Computed values

- yttrium fluoride in P6₃/m: r²SCAN mass per unit volume 4.54 g/cc, decomposition energy (negative if stable) 18 meV/atom, cohesive energy E_c 6.16 eV per atom [measured: YF3 (Pnma): density 5.069 g/cm³, cohesive energy 6.14 eV per atom (heats of formation)]
- NaGeSbTe₃ in P3m1: r²SCAN+rVV10 mass per unit volume 5.61 g/cc, decomposition energy (negative if stable) 23 meV/atom, cohesive energy E_c 2.94 eV per atom [measured: Ge0.5Na0.5Sb0.5Te1.5 (alloy, cubic, Fm-3m): density 5.64 g/cm³ (X-ray density, metastable, quenched)]
- ZrCu₂Ge₂ in I4/mmm: r²SCAN mass per unit volume 7.84 g/cc, decomposition energy (negative if stable) 86 meV/atom, cohesive energy E_c 4.57 eV per atom, DOS(E_F) 0.31 per eV per atom
- Cd2P2O7 in C2/m: r²SCAN+rVV10 mass per unit volume 4.88 g/cc, cohesive energy E_c 4.86 eV per atom [measured: Cd2P2O7 (P-1): density 4.965 g/cm³]
- WBe₁₂ in I4/mmm: r²SCAN mass per unit volume 4.47 g/cc, decomposition energy (negative if stable) -30 meV/atom, cohesive energy E_c 4.23 eV per atom, DOS(E_F) 0.09 per eV per atom
- Rb₃Ag₃As₂ in R3̄m: r²SCAN+rVV10 mass per unit volume 5.20 g/cc, decomposition energy (negative if stable) -40 meV/atom, cohesive energy E_c 2.68 eV per atom
- lanthanum oxyiodide in P4/nmm: r²SCAN+D4 mass per unit volume 5.83 g/cc, decomposition energy (negative if stable) -180 meV/atom
- AcCo₂As₂ in I4/mmm: r²SCAN mass per unit volume 8.86 g/cc, decomposition energy (negative if stable) 92 meV/atom, cohesive energy E_c 4.45 eV per atom, DOS(E_F) 0.68 per eV per atom
- LaB₄N₅ in Pmn2₁: r²SCAN+rVV10 mass per unit volume 3.88 g/cc, cohesive energy E_c 6.77 eV per atom
- SrSeCl in C2/m: vdW-DF-cx mass per unit volume 4.25 g/cc, decomposition energy (negative if stable) 118 meV/atom
- Bi₂Sn₃Se₆ in Cmcm: r²SCAN mass per unit volume 6.53 g/cc, cohesive energy E_c 3.09 eV per atom [measured: Bi2Sn3Se6 (cubic, Fm-3m): density 6.5578 g/cm³ (calculated from X-ray cell)]
- Cs2PdH4 in P42/mnm: r²SCAN+rVV10 mass per unit volume 3.79 g/cc, decomposition energy (negative if stable) -23 meV/atom, cohesive energy E_c 2.54 eV per atom
- Ce₂N₂Te in C2/m: r²SCAN+rVV10 mass per unit volume 7.09 g/cc, decomposition energy (negative if stable) 58 meV/atom, cohesive energy E_c 5.93 eV per atom
- WRh2 in Cmcm: r²SCAN mass per unit volume 15.11 g/cc, decomposition energy (negative if stable) 49 meV/atom, cohesive energy E_c 6.50 eV per atom, DOS(E_F) 0.76 per eV per atom
- Sr4PNI2 in P2/m: r²SCAN+rVV10 mass per unit volume 4.43 g/cc, cohesive energy E_c 3.85 eV per atom
- Cs₂BaAu₃Sn₂ in R3̄m, spin polarization neglected: PBE mass per unit volume 6.59 g/cc, cohesive energy E_c 2.76 eV per atom, DOS(E_F) 0.95 per eV per atom